We ran RPBE//rev-vdW-DF2 on the reaction MoBr4* + Si* → MoBr3* + SiBr* on Si-terminated Mo3Si(110) precovered with 8.9 Si per nm² (1.35 nm² cell) (remark: only an estimate, as no saddle converged) and found that its energy of the transition state less that on the clean surface, both relative to the gas is 1.58 eV.

We ran rev-vdW-DF2 on the reaction NiCp(NO)* + H* → Ni(NO)* + CpH* on Ni/Si-terminated NiSi(111) precovered with 2.6 H per nm² (cell cross-section 1.16 nm^2) (remark: this method missed its lab check on clean surfaces' barriers; the layer rearranges into a higher form than its reference, and a lower one may exist; a lower path, on which other bonds change too, may exist; the clean surface's value is doubtful; only an estimate, as no saddle converged; further bonds break past the saddle) and found that its energy of the transition state less that on the clean surface, both relative to the gas is 1.10 eV.

We ran rev-vdW-DF2 on the Si2Cl6* → 2 SiCl3* step on MoSi2(112) (tetragonal, Si-terminated) at an I precoverage of 4.8 atoms per nm² (cell cross-section 1.24 nm^2) (remark: this method missed its lab check on clean surfaces' barriers; the barrier may be too high, as the path starts above the reactants' lowest state; the surface itself rearranges; the layer rearranges into a higher form than its reference, and a lower one may exist; the clean surface's value is doubtful) and found that its energy of the transition state less that on the clean surface, both relative to the gas is 2.31 eV.

We ran r²SCAN+rVV10//rev-vdW-DF2 on the reaction Ti(N(CH3)2)4* → Ti(CH3NCH2)(N(CH3)2)3* + H* on Si-terminated C54-TiSi2(111) precovered with 5.5 I per nm² (cell cross-section 1.82 nm^2) (remark: the same calculation in rev-vdW-DF2 missed its lab check on clean surfaces' barriers; the barrier may be too high, as the path starts above the reactants' lowest state; it binds differently on the clean surface) and found that its energy of the transition state less that on the clean surface, both relative to the gas is 0.58 eV.

We ran r²SCAN+rVV10//rev-vdW-DF2 on the reaction Si2H6* → 2 SiH3* on Ru/Si-terminated CsCl-type RuSi(110) precovered with 14.4 Si per nm² (cell cross-section 0.97 nm^2) (remark: the same calculation in rev-vdW-DF2 missed its lab check on clean surfaces' barriers; the surface itself rearranges; it binds differently on the clean surface) and found that its energy of the transition state less that on the clean surface, both relative to the gas is 2.93 eV.

When the elementary step Ru(acac)2(CO)2* → Ru(CH3C(O)CHC(CH2)O)(acac)(CO)2* + H* on Ru(0001) with 15.7 Zn nm⁻² preadsorbed (1.59 nm² cell, acac: acetylacetonate) is calculated with r²SCAN+rVV10//rev-vdW-DF2 (remark: the same calculation in rev-vdW-DF2 missed its lab check on clean surfaces' barriers; it binds differently on the clean surface), the energy of the transition state less that on the clean surface, both relative to the gas is 4.33 eV.

When the reaction Rh(EtCp)(chd)* → Rh(EtCp)* + chd* on Rh(111) precovered with 10.2 H per nm² (1.57 nm² cell, chd: 1,3-cyclohexadiene) is calculated with optB88-vdW//rev-vdW-DF2 (remark: the same calculation in rev-vdW-DF2 missed its lab check on clean surfaces' barriers; DFT didn't follow the whole path; it binds differently on the clean surface), the energy of the transition state less that on the clean surface, both relative to the gas is 0.42 eV.

We ran optB88-vdW//rev-vdW-DF2 on the reaction Al(CH3)2Cl* → Al(CH3)2* + Cl* on Al/Ni-terminated NiAl(110) precovered with 3.0 Me-amd per nm² (1.64 nm² cell, Me-amd: N,N'-dimethylacetamidinate) (remark: the same calculation in rev-vdW-DF2 missed its lab check on clean surfaces' barriers; it binds differently on the clean surface; the clean surface's cell may differ in width) and found that its energy of the transition state less that on the clean surface, both relative to the gas is 1.46 eV.

When the reaction CH3OH* → CH3O* + H* on Mo(321) precovered with 1.8 acac per nm² (1.67 nm² cell, acac: acetylacetonate) is calculated with RPBE//rev-vdW-DF2 (remark: the layer has a lower arrangement that the search missed; the clean surface's cell may differ in width), the energy of the transition state less that on the clean surface, both relative to the gas is 0.63 eV.

We ran RPBE//rev-vdW-DF2 on the surface step Pt(CO)* → Pt* + CO* on the Si-terminated (011) facet of PtSi (axis convention b < a < c) at 15.8 Si/nm² precoverage (cell cross-section 1.58 nm^2) (remark: the search may have missed a lower arrangement of the layer) and found that its energy of the transition state less that on the clean surface, both relative to the gas is -1.00 eV.

When the reaction CoCp(CO)2* → CoCp(CO)* + CO* on Si-terminated CoSi2(111) precovered with 6.1 I per nm² (cell cross-section 1.49 nm^2) is calculated with RPBE//rev-vdW-DF2 (remark: the layer rearranges into a higher form than its reference, and a lower one may exist; the search may have missed a lower arrangement of the layer; it binds differently on the clean surface), the energy of the transition state less that on the clean surface, both relative to the gas is 2.76 eV.

We ran RPBE//rev-vdW-DF2 on the surface reaction WCl6* + Si* ⟶ WCl5* + SiCl* over Si-terminated tetragonal WSi2(112) with 14.5 nm⁻² of preadsorbed Si (cell cross-section 1.24 nm^2) (remark: the surface itself rearranges; the search may have missed a lower arrangement of the layer) and found that its energy of the transition state less that on the clean surface, both relative to the gas is 0.54 eV.

When the Si3H8* → SiH3SiHSiH3* + H* elementary reaction on Si-terminated MnP-type RhSi ((011) facet, axes b < a < c) with an Cl precoverage of 8.8 per nm² (cell cross-section 1.58 nm^2) is calculated with RPBE//rev-vdW-DF2 (remark: the barrier may be far too high, as the path may not begin at the reactant's lowest pose; the layer rearranges into a higher form than its reference, and a lower one may exist; the barrier may be too low, as DFT didn't follow the whole path; the clean surface was searched harder than the layer), the energy of the transition state less that on the clean surface, both relative to the gas is 1.41 eV.

We ran r²SCAN+rVV10//rev-vdW-DF2 on the reaction TiCpCl3* → TiCpCl2* + Cl* on Al-terminated Al3Ti(110) precovered with 17.1 H per nm² (1.4 nm² cell) (remark: the same calculation in rev-vdW-DF2 missed its lab check on clean surfaces' barriers; the layer rearranges into a higher form than its reference, and a lower one may exist; the search may have missed a lower arrangement of the layer; it binds differently on the clean surface) and found that its energy of the transition state less that on the clean surface, both relative to the gas is -0.55 eV.

We ran optB88-vdW//rev-vdW-DF2 on the reaction Ir(C2H4)2(Cp)* + O* → Ir(cyclo[CCHCHCHCH])(C2H4)2* + OH* on Ir(211) precovered with 7.7 O per nm² (cell cross-section 1.82 nm^2) (remark: the same calculation in rev-vdW-DF2 missed its lab check on clean surfaces' barriers; the barrier may be too high, as the path starts above the reactants' lowest state; it binds differently on the clean surface; the clean surface's cell may differ in width) and found that its energy of the transition state less that on the clean surface, both relative to the gas is 3.00 eV.

We ran optB88-vdW//rev-vdW-DF2 on the reaction Al(N(CH3)2)3* → Al(N(CH3)2)2* + N(CH3)2* on Al/Sc-terminated Al3Sc(111) precovered with 3.4 N(CH3)2 per nm² (2.03 nm² cell) (remark: the same calculation in rev-vdW-DF2 missed its lab check on clean surfaces' barriers; the layer rearranges into a higher form than its reference, and a lower one may exist; it binds differently on the clean surface) and found that its energy of the transition state less that on the clean surface, both relative to the gas is 1.36 eV.

We ran optB88-vdW//rev-vdW-DF2 on the reaction Ti(N(CH3)2)2Cl2* → Ti(N(CH3)2)2Cl* + Cl* on Al-terminated γ-TiAl(110) precovered with 7.3 Cl per nm² (cell cross-section 1.37 nm^2) (remark: the same calculation in rev-vdW-DF2 missed its lab check on clean surfaces' barriers; the layer has a lower arrangement that the search missed; the saddle has no imaginary mode on a rigid slab; the surface itself rearranges; counts from the reactant's rearranged layer; the top may be too high, as its layer is in a higher form than the reactant's; the search may have missed a lower arrangement of the layer; may include a further rebuilding of the surface; the layer is metastable; it binds differently on the clean surface) and found that its energy of the transition state less that on the clean surface, both relative to the gas is 1.43 eV.

When dissociation of adsorbed CH2CHCH2 into CH2CHCH* and H* on Ni-terminated δ-Ni2Si(100) (lattice parameters b < a < c) bearing 11.5 Si atoms per nm² (cell cross-section 1.05 nm^2) is calculated with optB88-vdW//rev-vdW-DF2 (remark: the same calculation in rev-vdW-DF2 missed its lab check on clean surfaces' barriers; the barrier may be too high, as the path starts above the reactants' lowest state; the surface itself rearranges), the energy of the transition state less that on the clean surface, both relative to the gas is -0.14 eV.

We ran r²SCAN+rVV10//rev-vdW-DF2 on the reaction Al(CH3)Cl2* → Al(CH3)Cl* + Cl* on Al/Co-terminated CoAl(110) precovered with 13.2 Al per nm² (0.91 nm² cell) (remark: the same calculation in rev-vdW-DF2 missed its lab check on clean surfaces' barriers; the saddle has no imaginary mode on a rigid slab; the clean surface was searched harder than the layer; the slab's lower magnetic state isn't used; a reactant or product has no intact minimum; the clean surface's value is doubtful; further bonds break past the saddle) and found that its energy of the transition state less that on the clean surface, both relative to the gas is -0.03 eV.

When Al(CH3)3Br* → Al(CH3)3* + Br* on C-precovered, Al-terminated Al3Ta(110) (8.6 C/nm²) (cell cross-section 1.4 nm^2) is calculated with rev-vdW-DF2 (remark: this method missed its lab check on clean surfaces' barriers; the layer has a lower arrangement that the search missed; the surface itself rearranges; counts from the reactant's rearranged layer; may include a further rebuilding of the surface; the clean surface's value is doubtful), the energy of the transition state less that on the clean surface, both relative to the gas is -0.51 eV.

When the reaction SiH2I2* → SiHI2* + H* on Co/Si-terminated CoSi(100) precovered with 1.9 (Cp) per nm² (cell cross-section 1.56 nm^2) is calculated with optB88-vdW//rev-vdW-DF2 (remark: the same calculation in rev-vdW-DF2 missed its lab check on clean surfaces' barriers; the clean surface's cell may differ in width; the clean surface's value is doubtful), the energy of the transition state less that on the clean surface, both relative to the gas is -0.21 eV.

We ran optB88-vdW//rev-vdW-DF2 on the reaction Ru(acac)2(CO)2* → Ru(acac)2(CO)* + CO* on Al-terminated RuAl(100) precovered with 1.9 acac per nm² (1.61 nm² cell, acac: acetylacetonate) (remark: the same calculation in rev-vdW-DF2 missed its lab check on clean surfaces' barriers) and found that its energy of the transition state less that on the clean surface, both relative to the gas is -0.65 eV.

When the dissociation of adsorbed SiH3CH3 into adsorbed CH3 and SiH3 on Si-terminated TaSi2(10-12) with 17.7 preadsorbed Ta atoms per nm² (cell cross-section 1.53 nm^2) is calculated with optB88-vdW//rev-vdW-DF2 (remark: the same calculation in rev-vdW-DF2 missed its lab check on clean surfaces' barriers; the layer has a lower arrangement that the search missed; the barrier may be too high, as the path starts above the reactants' lowest state; the clean surface's value is doubtful), the energy of the transition state less that on the clean surface, both relative to the gas is -2.52 eV.

When the reaction Si3H8* → SiH3SiHSiH3* + H* on Si-terminated NbSi2(10-12) precovered with 16.3 F per nm² (1.53 nm² cell) is calculated with rev-vdW-DF2 (remark: this method missed its lab check on clean surfaces' barriers; the layer has a lower arrangement that the search missed; the surface itself rearranges; counts from the reactant's rearranged layer; may include a further rebuilding of the surface; it binds differently on the clean surface), the energy of the transition state less that on the clean surface, both relative to the gas is 1.91 eV.